First-principles data

| Formula | Space group | System | Theory | Remark | Result |
|---|---|---|---|---|---|
| non-crystalline In-Ga oxide of metal composition In:Ga = 1:1 | - | O atom (bonded to 2 In and 2 Ga; 3.54 Å from the defect) at an O vacancy (charge 0; the missing O was bonded to 3 In and 1 Ga; nearest metals Ga at 1.8 Å, In at 1.8 Å, In at 2.2 Å, In at 2.5 Å and Ga at 3.3 Å) | HSE06 on r²SCAN geometries | such values missed their lab check; a learned potential made the glass | nuclear quadrupole coupling constant C_Q of ¹⁷O 3.71 MHz |
| amorphous In-Ga-Zn oxide (In:Ga:Zn = 2:2:1) | - | O atom (bonded to 1 In, 1 Ga and 1 Zn; 3.42 Å from the defect) at interstitial H (charge +1; as a hydroxyl; nearest metals Zn at 2.5 Å, Zn at 2.7 Å, Ga at 2.8 Å, In at 2.8 Å and In at 2.9 Å) | r2SCAN meta-GGA | not checked against measurements; a learned potential made the glass; without the cell's charged background, about 0.2 eV higher per unit of positive charge; with the core hole its sign may differ | initial-state contribution to the O 1s binding energy shift from the average over O atoms in the defect-free film -0.18 eV; initial-state ΔBE(O 1s) vs. the same atom without the defect 0.04 eV |
| hexane adsorbed on hydroxylated α-Al2O3(0001), with 15.3 bridging OH per nm² | - | not dissociated, surface concentration 0.73E14 cm-2 | rev-vdW-DF2//r²SCAN+rVV10 | not checked against measurements | E_slab+ads − E_slab − E_ads,free -0.53 eV |
| SiO2(101) surface (α-cristobalite) bearing 4.9 OH/nm² as single silanols | - | reaction O-ZrCl3* + H2O → O-ZrCl2(OH)* + HCl (co-reactant's ligand exchange; following O-H* + ZrCl4 → O-ZrCl3* + HCl; the grafted Zr is bonded to one O and one OH of the surface), surface cell area 1.63 nm² | ωB97M-V//r²SCAN+rVV10 | not checked against measurements | adsorption energy before reaction (negative if bound) -0.99 eV; energy change on going from the separated reactants to the separated products 0.27 eV; E_rxn with the gaseous product still adsorbed, relative to the separated reactants -0.02 eV; energy of desorption of the gaseous product 0.29 eV |
| Cu2O(100) surface bearing 5.6 bridging OH groups per nm², representing the native oxide of copper | - | reaction RuO4 → RuO3* + O*, 1.43 nm² surface unit cell | HSE06-D3(BJ)//r²SCAN+rVV10 | not checked against measurements; its electronic state is in doubt | ΔE, separated reactants → adsorbed products -0.58 eV |
| N-site Ga substitutional in a freestanding hexagonal BN sheet | - | - | HSE06 hybrid DFT | such values missed their lab check | trap level Et − Ev (1+/0) 1.58 eV; vacuum-referenced (+1/0) charge transition level -4.99 eV; acceptor ionization energy (0/1-) 4.62 eV; vacuum-referenced (0/-1) charge transition level -1.95 eV |
| the gas-phase ion-pair formation e⁻ + AlF3(C2H4) → AlF3⁻ + C2H4⁺ + e⁻ | - | - | ωB97M-V//ωB97X-D3(BJ) | not checked against measurements | thermochemical threshold at 0 K 10.12 eV |
| W (wolfram) | Im-3m, cubic | O interstitial defect, ground-state configuration, O adjacent to 4 W, O2 gas as the O reservoir | PBEsol on rescaled r²SCAN geometries | the same calculation in r2SCAN missed its lab check on heats of solution | solution energy without ZPE correction 0.66 eV; energy of dissolution (r2SCAN ZPVE included) 0.73 eV |
| gas-phase reaction GaClBr⁻ → GaBr + Cl⁻ | - | - | ωB97M-V//ωB97X-D3(BJ) | not checked against measurements | ΔE of dissociation at 0 K 1.59 eV |
| monoclinic zirconium oxide | P21/c, monoclinic | Zr-site Ge, spin-polarized, total moment 1 μB at charge state +1 and 0 μB at charge state 0 | HISS | the host also self-traps holes; such barriers missed their lab check, and real ones can be far lower | classical h⁺ capture barrier (CCD curve crossing, q_initial = 0) 0.01 eV; Eb (Marcus), hole capture, q = 0 0.01 eV |
| [Ag(NH3)(OH)] (solvent: water) | - | singlet state, linear geometry | ωB97M-V/SMD//B3LYP-D4 with no outer waters | - | intrinsic atomic orbital (IAO) charge of the Ag atom 0.64 e; intrinsic atomic orbital charge on the ammonia ligand 0.17 e; sum of IAO atomic charges over the OH ligand -0.81 e; maximum hydrogen IAO charge 0.366 e |
| pristine (-111) facet of monoclinic-phase HfO2 | - | ordered monolayer of the phosphonic acid C11H26NO3P (R-PO(OH)2 → RPO3H* + H*, R = 11-aminoundecyl, H* on a surface anion) | r²SCAN+rVV10 on rev-vdW-DF2 geometries | this kind of calculation missed its lab check; at one density or more, a proton has passed between the heads, so the equation gives their average form; at one density or more, protons moved, so the layer isn't quite the equation's product | more stable of the coverages 2.29 and 4.58 by energy per molecule 2.29 molecules/nm² |
| Sc-terminated ScSi(010) slab with Mo substituted at one Sc site 2.6 Å below the surface | - | axes c < a < b | r²SCAN+rVV10 on rescaled rev-vdW-DF2 geometries | the same calculation in rev-vdW-DF2 missed its lab check on pure metals; run without spin, though it may be magnetic | formation energy of substitutional Mo on the Sc site (referenced to the elemental solids) 1.84 eV |
| the reaction MoO(OH)Cl2* → MoO2Cl2* + H* on Mo(110) | - | - | RPBE//rev-vdW-DF2 | - | forward activation barrier from the adsorbed reactant 0.52 eV |
| Rh (metallic rhodium) | Fm-3m, cubic | freestanding 0.76-nm-thick (100)-oriented thin film, thickness: 4 atomic layers, top-side adsorbate: ordered O at 6.9 atoms/nm², temperature: 300 K, transport direction: [001] | PBEsol on rescaled r²SCAN geometries | not checked against measurements | conductance per unit width in the ballistic limit 14.7 G₀/nm; area-normalized ballistic conductance 1.50 ×10¹⁵ S/m²; conductance per unit cross section relative to bulk in the ballistic limit 0.628; bulk-normalized conductivity (CRTA, same τ as bulk) 0.350 |
| Ga(CH3)3 + CH3OH → Ga(CH3O)(CH3)2 + CH4 (gas-phase protonolysis) | - | - | transition-state theory with Eckart tunneling on r²SCAN-D4//ωB97X-D3(BJ) | the same calculation in ωB97M-V missed its lab check on rates | log₁₀ of the second-order rate constant (cm³ molecule⁻¹ s⁻¹) in the infinite-pressure limit at 100 °C -16.0; log₁₀ of the second-order rate constant (cm³ molecule⁻¹ s⁻¹) in the infinite-pressure limit at 200 °C -15.6; log₁₀ of the second-order rate constant (cm³ molecule⁻¹ s⁻¹) in the infinite-pressure limit at 300 °C -15.3; log₁₀ of the second-order rate constant (cm³ molecule⁻¹ s⁻¹) in the infinite-pressure limit at 400 °C -15.0 |
| gaseous RhH(CO)4 | - | name: tetracarbonylhydridorhodium | ωB97X-D3(BJ) | - | Rh–H interatomic distance 1.575 angstrom; minimum center–ligand bond length r(Rh–C) 1.957 angstrom; maximum Rh–C distance (central atom to ligand) 1.979 angstrom; narrowest C–Rh–C angle 97 °; ∠(C–Rh–C)_max 119 °; θ_min(C–Rh–H) 83 ° |
| Hf(NEtMe)4 adsorbed on Ru(0001), with a quarter layer of O in hcp hollows (2×2) | - | not dissociated, surface concentration 0.57E14 cm-2 | r²SCAN+rVV10 | not checked against measurements | E_slab+ads − E_slab − E_ads,free -2.91 eV |
| aqueous conversion of [Cu(C4H13N3)(H2O)2]²⁺ (square pyramidal, doublet, ligand bound by 3 amine N) to [Cu(C4H13N3)(H2O)3]²⁺ (octahedral, doublet, ligand bound by 3 amine N) | - | balanced by liquid water; ligand, in any protonation state: diethylenetriamine | r²SCAN-D4/SMD//B3LYP-D4 with no outer waters | not checked against measurements | standard Gibbs free energy change at 25 °C 5.8 kJ/mol |
| TiN (titanium mononitride) | Fm-3m, cubic | one S atom captured by the N monovacancy, S adjacent to 6 Ti | r2SCAN meta-GGA | - | q_Bader(S) -1.32 e; V_Bader(S) 16.0 Å^3 |
| aqueous Si-O scission with H2O2 as the etching species (no O-O cleavage, Si(OH)2F-OSi(OH)3 cluster for SiO2) | - | plus 3 explicit H2O, etchant conc. 1 M, proceeding associatively | r²SCAN-D4/SMD//B3LYP-D4 | this method missed its lab check | reactant-complex free energy at 25 °C, referenced to the free reactants 2.7 kJ/mol; free energy of TS1 (Si–O formation with H transfer) relative to the isolated reactants at 25 °C 32.2 kJ/mol; free-energy difference at 25 °C (first intermediate, an adduct, minus separated reactants) 32.9 kJ/mol; Gibbs free energy of the second transition state (H transfer) relative to the separated reactants at 25 °C 57.1 kJ/mol; G(INT2, adduct) − G(separated reactants) at 25 °C 61.0 kJ/mol; G(TS3, Si-O breaking) − ΣG(isolated reactants) at 25 °C 69.8 kJ/mol |
| Si(100)-(2×1) with Cl-Si-Si-Cl surface dimers (one Cl per dimer atom) | - | reaction MoO2Cl2 → MoO2Cl2(Cl)* (in which the surface's Si-Cl bond parts, with what it took from the surface in brackets), 1.18 nm² periodic slab, gas held at 10 Pa | transition-state theory on r²SCAN+rVV10 | this method missed its lab check on sticking probabilities | Arrhenius activation energy of the reaction from the adsorbed state at 250 °C 0.43 eV; log10 of the pre-exponential factor for the reaction from the adsorbed state in s⁻¹ at 250 °C 10.9; log10 of the forward rate constant from the adsorbed state (s⁻¹) at 250 °C 6.7; decadic logarithm of the reverse reaction rate constant, k in s⁻¹, at 250 °C 6.5; log10(forward TOF / s⁻¹) at 250 °C, without the back reaction -3.4 |
| gaseous MgH2 | - | name: magnesium dihydride | binary-encounter-Bethe (BEB) theory on Hartree-Fock orbitals with an ωB97M-V threshold | not checked against measurements | σ_ion (total, electron impact, 70 eV) 4.14 Å²; σ_ion (total, electron impact, 100 eV) 3.65 Å²; σ_ion (total, electron impact, 200 eV) 2.52 Å²; σ_ion (total, electron impact, 500 eV) 1.33 Å²; σ_ion (total, electron impact, 1000 eV) 0.772 Å² |
| non-crystalline In-Zn oxide of metal composition In:Zn = 1:1 | - | O atom (neighbours Zn at 2.02 Å (which has 4 O), In at 2.18 Å (6 O), In at 2.19 Å (5 O), In at 2.23 Å (6 O); 2.67 Å from the defect) at interstitial H (charge -1; as H on metal; nearest metals Zn at 1.7 Å, Zn at 1.8 Å, In at 2.2 Å, Zn at 3.3 Å and Zn at 3.3 Å) | LAK ΔSCF on r²SCAN geometries | not checked against measurements; a learned potential made the glass; usually not the lowest form at this charge; includes a lasting rearrangement of the glass; without the cell's charged background, about 0.2 eV higher per unit of positive charge | O 1s core-level binding energy shift relative to the O average in the defect-free film -0.55 eV |